Computed values

Compound	Space group	System	Method	Remark	Result
Cs2PtC2	P-3m1	N on C's site, in the growth that favours it most	r²SCAN with HSE06 band edges	further charges may be stable	formation energy (charge +1, Fermi level at VBM) -1.11 eV
rhombohedral SiAsSe3	R-3, #148	point defect V_Si^×, Si-rich	r²SCAN+rVV10	-	formation energy E_f 1.21 eV
MgCdTe2	P-4m2	interstitial Te	r²SCAN+rVV10 with HSE06 band edges	-	N_unpaired (q = +2) 0.00; N_unpaired (q = +1) 1; N_unpaired (q = 0) 0.00
gallium nitride	-	Be_Ga–V_Ga center	r²SCAN	Be_Ga–v_Ga(-4) may not be converged; Be_Ga–v_Ga can rearrange into a lower defect	Eb (positive = bound) for Be_Ga′ + V_Ga′′′ ⇌ (Be_Ga–V_Ga)′′′′ -1.26 eV
α-aluminum oxide	R-3c, #167	Mg_Al–Cu_i center	r²SCAN	Mg_Al–Cu_i can rearrange into a lower defect	Eb (positive = bound) for Mg_Al′ + Cu_i^•• ⇌ (Mg_Al–Cu_i)^• 1.18 eV; Eb (positive = bound) for Mg_Al′ + Cu_i^• ⇌ (Mg_Al–Cu_i)^× 0.67 eV
(101)-oriented tetragonal LaMnCuGe2 surface	I-4m2, #119	Mn-terminated, with Ge beneath and, on the other side, La-terminated, with Cu beneath	r²SCAN	-	surface energy averaged over both terminations 1.36 J/m²; mean direction-averaged surface stress (tensile positive) 1.1 N/m
(11-21)-oriented hexagonal TiRuP surface	P-62m, #189	RuP-terminated, with Ti beneath and, on the other side, terminated by 2 P, with 2 Ti beneath	r²SCAN	-	surface energy averaged over both terminations 1.74 J/m²; mean direction-averaged surface stress (tensile positive) 1.9 N/m
(001)-oriented tetragonal LiSi2B surface	P42/nmc, #137	Li-terminated, with Si beneath	r²SCAN	-	half the trace of the surface stress tensor (tensile positive) -0.2 N/m
BaNdGaO4	P212121	F on O's site, site 4a at 0.24 0.45 0.3	HSE06	further charges may be stable; 4f levels left out	transition level ε(+1/−1) measured from the VBM 4.31 eV; transition level ε(+1/−1) measured down from the CBM 1.17 eV
wurtzite ZnO	P63mc	Ag on Zn's site next to Ga on Zn's site	r²SCAN	-	E_rel (lowest found at r = 4.56 Å, q = 0, zero at the nearest pair) 0.19 eV
monoclinic ordered Hf0.5Zr0.5O2	Pc, #7	Mg_Hf–W_Hf center, ordered alloy structure	r²SCAN	some electrons of Mg_Hf–W_Hf(-5) may be the host's own; Mg_Hf–W_Hf(-5) may not be converged; some electrons of W_Hf(-3) may be the host's own	Eb (positive = bound) for Mg_Hf′′ + W_Hf′′′ ⇌ (Mg_Hf–W_Hf)′′′′′ -0.66 eV
Cd2SeS	P3m1	interstitial Se, in the growth that favours it most	r²SCAN+rVV10 with HSE06 band edges	-	formation energy (EF = Eg/2) 1.53 eV